First-principles data

Task: estimate the r2SCAN+rVV10 result for the (13-1) surface of Ag2TiTe3 [C2/m] (remark: perhaps lowered by a distortion).
Answer: γ_surf 0.28 J m-2